Calculations on a B atom (bonded to 3 C, and to O of the surface) of intact adsorbed BMe3 on a-HfO2 functionalized with OH at 6.7 groups/nm² (coverage 0.84 × 10¹⁴ cm⁻²) with r²SCAN ΔSCF on r²SCAN+rVV10 geometries (remark: not checked against measurements; one small patch, and a learned potential made the glass) yield a core-level B 1s binding-energy shift (relative to B bonded to 3 C in gaseous BMe3) of -3.00 eV, an initial-state part of the B 1s shift (relative to B bonded to 3 C in gaseous BMe3) of -1.34 eV and a final-state (screening) part of the B 1s shift (relative to B bonded to 3 C in gaseous BMe3) of -1.66 eV.
Calculations on the N_B–N_B pair in h-boron nitride (P63/mmc, hexagonal) (at the measured lattice, charge 0, atom: B with 3 N at 1.44 to 1.49 Å, 2.5 Å from the defect) with PBEsol ΔSCF on r²SCAN geometries (remark: such values missed their lab check, which had only other elements) yield an EB(B 1s) − EB(B 1s, perfect crystal) of 0.33 eV.